Computed values

Ge2H6O2Te [Cmcm]; r2SCAN+D3(BJ); calculated smallest valence-to-conduction band gap at the same k-point: 2.646 eV